Simulation summary

When a (11-20)-oriented hexagonal manganese selenide surface [P6_3/mmc, No. 194] (film thickness 9.4 Å) is calculated with PBEsol (remark: not the ground state), the work function is 4.5 eV. We ran AM05 on a (10-10)-oriented hexagonal Sr2Ag3In6 surface [P-62m, No. 189] (film thickness 7.3 Å) and found that its work function is 2.8 eV. We ran MS0 on a (101)-oriented tetragonal YNi2Zn4 surface [I4/mmm, No. 139] (film thickness 11.7 Å) and found that its work function is 4.6 eV. When a (11-20) thin film of diyttrium carbide (thickness of about 7 Å, with substitution of the outermost Y by Lu) is calculated with HSE06 (remark: doubtful: this k-mesh is coarse for a metal), the work function is 2.9 eV. We ran PBEsol on a (11-20)-oriented trigonal Au5In2Sb2 surface [P-3m1, No. 164] (film thickness 8.2 Å) and found that its work function is 4.4 eV. When a (100)-oriented tetragonal BaPt2Zn4 surface [P4_2/mnm, No. 136] (film thickness 3.9 Å) is calculated with r2SCAN, the work function is 4.2 eV. We ran HSE06 on a (010)-oriented orthorhombic TiNb2Mo3 surface [Amm2, No. 38] (film thickness 4.6 Å) and found that its work function is 4.4 eV. When a two-dimensional (2D) nanosheet of orthorhombic neodymium tritelluride [Cmcm, No. 63] (layer number N = 1) is calculated with LDA+U+SOC, the work function is 5.2 eV. We ran PBEsol+SOC on a (10-11)-oriented rhombohedral Ti2PdCu2Zn2 surface [R-3m, No. 166] (film thickness 3.6 Å) and found that its work function is 3.7 eV. When a (110)-oriented B2 ScZn surface [Pm-3m, No. 221] (film thickness 14.0 Å) is calculated with r2SCAN, the work function is 3.9 eV. When a (110)-oriented tetragonal IrCo4 surface [I4/m, No. 87] (film thickness 7.9 Å) is calculated with r2SCAN, the work function is 4.3 eV. We ran PBEsol on a (100)-oriented tetragonal CaPd2GeSi surface [I4mm, No. 107] (film thickness 8.4 Å) and found that its work function is 4.1 eV. We ran PBEsol on a (100)-oriented tetragonal Pd5Cu2Sb surface [I4/mmm, No. 139] (film thickness 4.0 Å) and found that its work function is 4.9 eV. We ran HSE06 on a (10-10)-oriented hexagonal Sc3Pt2Ga3 surface [P-62m, No. 189] (film thickness 18.3 Å) and found that its work function is 3.6 eV. We ran r²SCAN+D3(BJ)-ATM on the (101) surface of TiRu5Si4 [P4/mmm] (5.8 Å film) and found that its work function is 4.3 eV. We ran r2SCAN on a (001)-oriented monoclinic Nb10Mo surface [C2/m, No. 12] (film thickness 18.5 Å) and found that its work function is 3.8 eV. When a (001) film of Au2Cu3Al2 (about 13 Å thick (on the ordered crystal's own axes), with Ga for the outermost Al) is calculated with HISS, the work function is 4.4 eV. When a (10-11)-oriented rhombohedral PtPd2Te6 surface [R-3, No. 148] (film thickness 11.3 Å) is calculated with LDA, the work function is 5.1 eV. We ran r2SCAN on a (010)-oriented monoclinic Ca2Ni2Ge surface [C2/c, No. 15] (film thickness 11.0 Å) and found that its work function is 3.3 eV. When the (110) surface of Nb3Ag2 [I4/mmm] (7.1 Å film) is calculated with HSE06, the work function is 4.4 eV. We ran r²SCAN+SOC on a (110)-oriented tetragonal TaVW4 surface [P4/mmm, No. 123] (film thickness 4.4 Å) and found that its work function is 4.7 eV. We ran GAM on a (100)-oriented orthorhombic BaCu2Si surface [Pmmn, No. 59] (film thickness 4.2 Å) and found that its work function is 2.9 eV. As measured, Cu2O (Pn-3m) has a work function of 4.9 eV (photoemission spectroscopy). We ran PBEsol on a (100)-oriented tetragonal cuprous oxide surface [P4_32_12, No. 96] (film thickness 3.7 Å) (remark: doubtful: a label or description may not fit the structure that was computed) and found that its work function is 5.2 eV. When a (11-20)-oriented trigonal ordered Sr0.5Ca0.5ZnSn surface [P3m1, No. 156] (film thickness 9.3 Å) is calculated with vdW-DF2 (remark: doubtful), the work function is 3.1 eV.